Calculated properties

With PBEsol, we obtain for MgCdZn4O6 [P3m1, no. 156] (uniaxially strained by +1.5% along [1-100]) (remark: doubtful: the gap is so narrow that the bands may be inverted) an effective mass of electrons of 0.14 mₑ.